At the r²SCAN level, an O atom (bonded to 1 In and 2 Ga; to 1 In, 2 Ga and 1 Zn without the defect; 3.14 Å from the defect) at an O vacancy (charge 0; the missing O was bonded to 2 In and 2 Ga; nearest metals Ga at 1.8 Å, In at 1.9 Å, Ga at 2.4 Å, In at 2.6 Å and Ga at 3.4 Å) in amorphous InGaZnO4 of low density (5.53 g/cm³) (remark: such values missed their lab check; a learned potential made the glass) shows an oxygen-17 quadrupolar coupling C_Q of 4.74 MHz and a quadrupole asymmetry parameter η of 0.36.

According to LAK on r2SCAN geometries, an O atom (bonded to 3 In and 1 Ga; to 2 In and 1 Ga without the defect; 2.12 Å from the defect) at an O vacancy (charge +2; the missing O was bonded to 4 In; nearest metals In at 2.1 Å, In at 2.2 Å, In at 2.2 Å, In at 2.2 Å and Ga at 3.4 Å) in In-Ga-O in the amorphous phase (In:Ga at. ratio 1:1) (remark: such values missed their lab check; a learned potential made the glass) has an oxygen-17 quadrupolar coupling C_Q of 3.32 MHz.

At the LAK on r2SCAN geometries level, an O atom (bonded to 2 In and 2 Ga; 3.23 Å from the defect) at an O vacancy with one H 2.9 Å away (charge -1; as H on metal; the missing O was bonded to 1 In, 1 Ga and 2 Zn; the metals nearest to the vacant site are Ga at 1.7 Å, In at 1.9 Å, Zn at 2.2 Å, Zn at 2.3 Å and In at 3.6 Å) in amorphous oxide with a metal composition of In:Ga:Zn = 3:2:1 (remark: such values missed their lab check; a learned potential made the glass; it may ionize in a larger cell; metals trap two of the electrons, and in HSE06 such forms are almost never as stable as charge +1) shows an oxygen-17 quadrupolar coupling C_Q of 2.70 MHz.

According to r²SCAN, an O atom (bonded to 1 In and 2 Ga; 3.19 Å from the defect) at interstitial H (charge -1; as a hydroxyl; nearest metals Ga at 2.5 Å, Ga at 2.5 Å, Ga at 2.7 Å, Ga at 2.9 Å and Zn at 2.9 Å) in amorphous oxide with a metal composition of In:Ga:Zn = 1:4:1 (remark: such values missed their lab check; a learned potential made the glass; metals trap two of the electrons, and in HSE06 such forms are almost never as stable as charge +1; includes a lasting rearrangement of the glass) has an oxygen-17 quadrupolar coupling C_Q of 5.33 MHz and a quadrupole asymmetry parameter η of 0.60.

According to HSE06 on r2SCAN geometries, an O atom (bonded to 2 Ga and 1 Zn; 3.11 Å from the defect) at an O vacancy (charge 0; the missing O was bonded to 3 Ga; nearest metals Ga at 1.4 Å, Ga at 2.2 Å, Ga at 2.8 Å, Zn at 3.3 Å and Ga at 3.3 Å) in Ga-Zn-O in the amorphous phase (Ga:Zn at. ratio 2:1) (remark: such values missed their lab check; a learned potential made the glass) has an oxygen-17 quadrupolar coupling C_Q of 4.65 MHz.

According to HSE06 on r2SCAN geometries, an O atom (bonded to 3 In and 1 Zn; 3.04 Å from the defect) at interstitial H (charge -1; as H on metal; nearest metals In at 1.7 Å, In at 1.8 Å, In at 2.7 Å, Zn at 3.4 Å and Zn at 3.6 Å) in amorphous In-Zn oxide (In:Zn = 5:1) (remark: such values missed their lab check; a learned potential made the glass; usually not the lowest form at this charge) has an oxygen-17 quadrupolar coupling C_Q of -2.60 MHz.

At the LAK on r2SCAN geometries level, an O atom (bonded to 3 In; 3.73 Å from the defect) at interstitial H (charge +1; as a hydroxyl; nearest metals In at 2.6 Å, Ga at 2.7 Å, In at 2.7 Å, In at 2.9 Å and In at 3.0 Å) in amorphous oxide with a metal composition of In:Ga:Zn = 3:1:1 (remark: such values missed their lab check; a learned potential made the glass) shows an oxygen-17 quadrupolar coupling C_Q of -3.46 MHz.

At the r2SCAN with semicore states level, an O atom (bonded to 2 Ga and 1 Zn at 1.83 to 1.95 Å) (the higher in coupling of 2 such) in Ga-Zn-O in the amorphous phase (Ga:Zn at. ratio 1:1) (quenched structure 3, no defects) (remark: such values missed their lab check; a learned potential made the glass) shows an oxygen-17 quadrupolar coupling C_Q of 5.12 MHz.

According to r²SCAN, an O atom (bonded to 2 In and 2 Ga; 2.67 Å from the defect) at interstitial H (charge -1; as a hydroxyl; nearest metals In at 2.6 Å, In at 2.6 Å, Ga at 2.7 Å, Ga at 2.8 Å and Ga at 3.0 Å) in amorphous oxide with a metal composition of In:Ga:Zn = 1:2:1 (remark: such values missed their lab check; a learned potential made the glass; metals trap two of the electrons, and in HSE06 such forms are almost never as stable as charge +1; includes a lasting rearrangement of the glass) has an oxygen-17 quadrupolar coupling C_Q of -3.96 MHz and a quadrupole asymmetry parameter η of 0.89.

According to r²SCAN, an O atom (bonded to 1 In and 2 Ga; 3.29 Å from the defect) at an O vacancy (charge +2; the missing O was bonded to 1 In and 2 Ga; nearest metals Ga at 2.1 Å, Ga at 2.3 Å, In at 2.4 Å, Ga at 3.1 Å and Ga at 3.2 Å) in In-Ga-O in the amorphous phase (In:Ga at. ratio 1:5) (remark: such values missed their lab check; a learned potential made the glass; includes a lasting rearrangement of the glass) has an oxygen-17 quadrupolar coupling C_Q of 5.26 MHz and a quadrupole asymmetry parameter η of 0.69.

According to r²SCAN, an O atom (bonded to 2 In and 1 Zn; 3.46 Å from the defect) at an O vacancy holding two H (charge +2; as one H on metal and a hydroxyl; the missing O was bonded to 1 Ga and 3 Zn; nearest metals Zn at 1.9 Å, Zn at 2.0 Å, Zn at 2.3 Å, Ga at 3.1 Å and Zn at 3.4 Å) in amorphous oxide with a metal composition of In:Ga:Zn = 2:1:3 (remark: such values missed their lab check; a learned potential made the glass) has an oxygen-17 quadrupolar coupling C_Q of -3.94 MHz and a quadrupole asymmetry parameter η of 0.23.

At the r²SCAN level, an O atom (bonded to 1 Ga and 2 Zn; 2.73 Å from the defect) at interstitial H (charge -1; as H on metal; nearest metals Zn at 1.7 Å, Ga at 1.9 Å, Zn at 2.1 Å, Ga at 2.4 Å and Zn at 2.9 Å) in amorphous In-Ga-Zn oxide (In:Ga:Zn = 1:3:6) (remark: such values missed their lab check; a learned potential made the glass; usually not the lowest form at this charge) shows an oxygen-17 quadrupolar coupling C_Q of 4.71 MHz and a quadrupole asymmetry parameter η of 0.27.

At the LAK on r2SCAN geometries level, an O atom (bonded to 3 In and 1 Zn at 1.96 to 2.45 Å) in amorphous oxide with a metal composition of In:Ga:Zn = 2:1:2 (quenched structure 7, no defects) (remark: such values missed their lab check; a learned potential made the glass; the sign means little, as η is near 1) shows an oxygen-17 quadrupolar coupling C_Q of -1.77 MHz.

At the r²SCAN level, an O atom (bonded to 3 In; 3.44 Å from the defect) at an O vacancy (charge 0; the missing O was bonded to 3 In; nearest metals In at 1.7 Å, In at 2.1 Å, In at 3.4 Å, In at 3.6 Å and In at 3.8 Å) in In-Zn-O in the amorphous phase (In:Zn at. ratio 2:1) (remark: such values missed their lab check; a learned potential made the glass; it may ionize in a larger cell) shows an oxygen-17 quadrupolar coupling C_Q of 4.41 MHz and a quadrupole asymmetry parameter η of 0.63.

According to HSE06 on r2SCAN geometries, an O atom (bonded to 2 Ga and 1 Zn; 2.89 Å from the defect) at an O vacancy (charge 0; the missing O was bonded to 2 Ga and 1 Zn; nearest metals Ga at 1.6 Å, Ga at 1.7 Å, Zn at 2.7 Å, Ga at 3.4 Å and Zn at 3.5 Å) in amorphous oxide with a metal composition of In:Ga:Zn = 2:3:1 (remark: such values missed their lab check; a learned potential made the glass) has an oxygen-17 quadrupolar coupling C_Q of 6.25 MHz.

At the HSE06 on r2SCAN geometries level, an O atom (bonded to 3 Ga; 3.89 Å from the defect) at interstitial H (charge -1; as a hydroxyl; nearest metals Ga at 2.4 Å, Ga at 2.4 Å, Ga at 2.6 Å, Ga at 2.6 Å and Ga at 2.6 Å) in amorphous Ga$_2$O$_3$ (remark: such values missed their lab check; a learned potential made the glass; metals trap two of the electrons; includes a lasting rearrangement of the glass) shows an oxygen-17 quadrupolar coupling C_Q of 5.23 MHz.

According to HSE06 on r2SCAN geometries, an O atom (bonded to 4 In; 2.79 Å from the defect) at an O vacancy with one H 2.3 Å away (charge -1; as H on metal; the missing O was bonded to 3 In; the metals nearest to the vacant site are In at 1.3 Å, In at 2.0 Å, In at 2.5 Å, In at 3.7 Å and In at 3.8 Å) in amorphous In-Ga oxide (In:Ga = 3:1) (remark: such values missed their lab check; a learned potential made the glass; the structure isn't a minimum in HSE06; it may ionize in a larger cell; metals trap two of the electrons, and in HSE06 such forms are almost never as stable as charge +1) has an oxygen-17 quadrupolar coupling C_Q of -3.58 MHz.

According to r²SCAN, an O atom (bonded to 1 Ga and 3 Zn; 3.99 Å from the defect) at interstitial H (charge -1; as a hydroxyl; nearest metals Zn at 2.5 Å, Zn at 2.6 Å, Zn at 2.7 Å, Zn at 2.8 Å and Zn at 2.9 Å) in Ga-Zn-O in the amorphous phase (Ga:Zn at. ratio 1:5) (remark: such values missed their lab check; a learned potential made the glass; metals trap two of the electrons, and in HSE06 such forms are almost never as stable as charge +1; includes a lasting rearrangement of the glass) has an oxygen-17 quadrupolar coupling C_Q of -2.45 MHz and a quadrupole asymmetry parameter η of 0.63.

At the LAK on r2SCAN geometries level, an O atom (bonded to 1 Ga and 2 Zn at 1.80 to 1.97 Å) in amorphous oxide with a metal composition of In:Ga:Zn = 1:3:2 (quenched structure 8, no defects) (remark: such values missed their lab check; a learned potential made the glass) shows an oxygen-17 quadrupolar coupling C_Q of 4.54 MHz.

At the LAK on r2SCAN geometries level, an O atom (bonded to 1 In and 2 Zn; to 1 In and 3 Zn without the defect; 2.99 Å from the defect) at interstitial H (charge -1; as H on metal; nearest metals Zn at 1.6 Å, Zn at 1.6 Å, Zn at 2.6 Å, Zn at 2.7 Å and Zn at 2.9 Å) in amorphous In-Zn oxide (In:Zn = 1:5) (remark: such values missed their lab check; a learned potential made the glass; the structure isn't a minimum in HSE06; usually not the lowest form at this charge; includes a lasting rearrangement of the glass) shows an oxygen-17 quadrupolar coupling C_Q of -2.83 MHz.

At the r2SCAN with semicore states level, an O atom (bonded to 1 In, 1 Ga and 1 Zn at 1.85 to 2.21 Å) in amorphous oxide with a metal composition of In:Ga:Zn = 2:1:1 (quenched structure 8, no defects) (remark: such values missed their lab check; a learned potential made the glass) shows an oxygen-17 quadrupolar coupling C_Q of 2.33 MHz.

According to LAK on r2SCAN geometries, an O atom (bonded to 2 In and 1 Ga; 3.84 Å from the defect) at an O vacancy holding one H (charge -1; as H on metal; the missing O was bonded to 4 In; nearest metals In at 2.0 Å, In at 2.4 Å, Zn at 2.6 Å, In at 2.8 Å and In at 2.8 Å) in amorphous oxide with a metal composition of In:Ga:Zn = 10:1:1 (remark: such values missed their lab check; a learned potential made the glass; it may ionize in a larger cell; metals trap two of the electrons, and in HSE06 such forms are almost never as stable as charge +1; includes a lasting rearrangement of the glass) has an oxygen-17 quadrupolar coupling C_Q of 4.91 MHz.

At the LAK on r2SCAN geometries level, an O atom (bonded to 2 In and 1 Ga at 1.80 to 2.20 Å) in In-Ga-O in the amorphous phase (In:Ga at. ratio 1:2) (quenched structure 7, no defects) (remark: such values missed their lab check; a learned potential made the glass) shows an oxygen-17 quadrupolar coupling C_Q of 5.04 MHz.

At the LAK on r2SCAN geometries level, an O atom (bonded to 2 In and 1 Ga; 3.29 Å from the defect) at an O vacancy holding one H (charge -1; as H on metal; the missing O was bonded to 2 In and 1 Ga; nearest metals In at 1.6 Å, Ga at 1.8 Å, In at 2.2 Å, In at 3.5 Å and In at 3.5 Å) in In-Ga-O in the amorphous phase (In:Ga at. ratio 2:1) (remark: such values missed their lab check; a learned potential made the glass; it may ionize in a larger cell; metals trap two of the electrons, and in HSE06 such forms are almost never as stable as charge +1) shows an oxygen-17 quadrupolar coupling C_Q of 5.09 MHz.

According to r²SCAN, an O atom (bonded to 4 In; 3.71 Å from the defect) at interstitial H (charge -1; as H on metal; nearest metals In at 1.8 Å, In at 3.1 Å, In at 3.4 Å, In at 3.5 Å and In at 3.5 Å) in amorphous oxide with a metal composition of In:Ga:Zn = 4:1:1 (remark: such values missed their lab check; a learned potential made the glass; usually not the lowest form at this charge) has an oxygen-17 quadrupolar coupling C_Q of -3.41 MHz and a quadrupole asymmetry parameter η of 0.56.

At the LAK on r2SCAN geometries level, an O atom (bonded to 1 Ga and 2 Zn at 1.81 to 1.92 Å) in Ga-Zn-O in the amorphous phase (Ga:Zn at. ratio 1:2) (quenched structure 6, no defects) (remark: such values missed their lab check; a learned potential made the glass) shows an oxygen-17 quadrupolar coupling C_Q of 5.24 MHz.

At the LAK on r2SCAN geometries level, an O atom (bonded to 3 Ga and 1 Zn; 2.72 Å from the defect) at an O vacancy holding one H (charge -1; as H on metal; the missing O was bonded to 3 Ga; nearest metals Ga at 1.6 Å, Ga at 1.7 Å, Ga at 2.2 Å, Ga at 3.2 Å and Ga at 3.3 Å) in Ga-Zn-O in the amorphous phase (Ga:Zn at. ratio 5:1) (remark: such values missed their lab check; a learned potential made the glass; metals trap two of the electrons) shows an oxygen-17 quadrupolar coupling C_Q of 3.39 MHz.

According to r²SCAN, an O atom (of a hydroxyl; neighbours Zn at 1.93 Å (which has 4 O), Zn at 2.00 Å (5 O); H at 0.962 Å; 0.96 Å from the defect) at interstitial H (charge -1; as a hydroxyl; nearest metals Zn at 2.4 Å, Zn at 2.5 Å, In at 2.9 Å, Zn at 3.0 Å and In at 3.1 Å) in In-Zn-O in the amorphous phase (In:Zn at. ratio 1:2) (remark: such values missed their lab check; a learned potential made the glass; it may ionize in a larger cell; metals trap two of the electrons, and in HSE06 such forms are almost never as stable as charge +1; includes a lasting rearrangement of the glass) has an oxygen-17 quadrupolar coupling C_Q of -7.54 MHz and a quadrupole asymmetry parameter η of 0.27.

At the LAK on r2SCAN geometries level, an O atom (bonded to 2 Ga and 1 Zn; 3.43 Å from the defect) at an O vacancy with one H 4.2 Å away (charge -1; as H on metal; the missing O was bonded to 4 Zn; the metals nearest to the vacant site are Zn at 1.5 Å, Zn at 1.7 Å, In at 2.1 Å, Zn at 2.7 Å and Zn at 3.3 Å) in amorphous oxide with a metal composition of In:Ga:Zn = 1:1:4 (remark: such values missed their lab check; a learned potential made the glass; it may ionize in a larger cell; metals trap two of the electrons, and in HSE06 such forms are almost never as stable as charge +1) shows an oxygen-17 quadrupolar coupling C_Q of 4.62 MHz.

According to LAK on r2SCAN geometries, an O atom (bonded to 3 In and 1 Zn; 2.51 Å from the defect) at an O vacancy holding one H (charge +1; as H on metal; the missing O was bonded to 3 In and 1 Zn; nearest metals Zn at 1.9 Å, In at 2.1 Å, In at 2.2 Å, In at 2.8 Å and Zn at 3.0 Å) in amorphous oxide with a metal composition of In:Ga:Zn = 5:1:3 (remark: such values missed their lab check; a learned potential made the glass) has an oxygen-17 quadrupolar coupling C_Q of -2.31 MHz.

At the r²SCAN level, an O atom (bonded to 2 In, 1 Ga and 1 Zn; to 2 In and 1 Ga without the defect; 3.66 Å from the defect) at an O vacancy holding one H (charge -1; as H on metal; the missing O was bonded to 1 In and 3 Zn; nearest metals Zn at 1.7 Å, In at 1.8 Å, Zn at 2.2 Å, Zn at 2.5 Å and Zn at 3.5 Å) in amorphous oxide with a metal composition of In:Ga:Zn = 1:1:2 (remark: such values missed their lab check; a learned potential made the glass; it may ionize in a larger cell; metals trap two of the electrons, and in HSE06 such forms are almost never as stable as charge +1) shows an oxygen-17 quadrupolar coupling C_Q of 4.56 MHz and a quadrupole asymmetry parameter η of 0.73.